{"compound": "ordered Ge0.375Si0.625", "space_group": "No. 8", "system": "neutral Si vacancy (site 1 of 5), 32-atom supercell", "method": "DFT (PBE)", "computed gap between filled and empty levels [eV]": 0.000}
{"compound": "Ge6Si", "space_group": "No. 12", "system": "As replacing Ge (site 3 of 6), on 1 of 36 sublattice sites", "method": "GFN1-xTB (tight binding)", "computed gap between filled and empty levels [eV]": 0.000}
{"compound": "Cd2HgSeTe2", "space_group": "No. 156", "method": "revPBE", "computed gap between filled and empty levels [eV]": 0.061}
{"compound": "Al4BAs4Sb", "space_group": "No. 1", "method": "DFT (PBEsol)", "computed gap between filled and empty levels [eV]": 0.083}
{"compound": "ordered Sn0.125Si0.375Ge0.5", "space_group": "No. 6", "system": "neutral Ge vacancy (next to 2 Ge and 2 Sn), 32-atom supercell", "method": "DFT (PBE)", "computed gap between filled and empty levels [eV]": 0.000}
{"compound": "indium gallium aluminum antimonide (InGa3Al2Sb6)", "space_group": "No. 156", "method": "DFT (PBE)", "computed gap between filled and empty levels [eV]": 0.045}
{"compound": "clausthalite (lead selenide)", "method": "DFT (PBEsol)", "computed gap between filled and empty levels [eV]": 0.167, "computed widest gap near the Fermi level [eV]": 0.277, "observed": "band gap 0.27 eV (halite)"}
{"compound": "molybdomenite (lead selenite)", "system": "Au replacing Pb, on 1 of 6 sublattice sites", "method": "PBE0", "computed gap between filled and empty levels [eV]": 2.337, "net spin moment of the cell [μB]": 1, "largest spin moment on one atom [μB]": 0.529}
{"compound": "B2NP", "space_group": "No. 156", "system": "Si replacing P, on 1 of 9 sublattice sites", "method": "DFT (PBE)", "computed gap between filled and empty levels [eV]": 0.000}
{"compound": "Ga2NAs", "space_group": "P3m1", "method": "r²SCAN+D3(BJ)-ATM", "computed gap between filled and empty levels [eV]": 0.000}
{"compound": "rock-salt yttrium nitride", "system": "Zr replacing Y, 25% Zr doping", "method": "TPSS", "computed gap between filled and empty levels [eV]": 0.000}
{"compound": "cadmium zinc oxide (Cd5ZnO6)", "space_group": "No. 164", "system": "neutral O vacancy (site 3 of 3), 36-atom supercell", "method": "HSE03", "remark": "doubtful: the moment doesn't fit the electron count, so bands are partly filled on this k-mesh", "computed gap between filled and empty levels [eV]": 0.000, "net spin moment of the cell [μB]": 0.509, "largest spin moment on one atom [μB]": 0.044}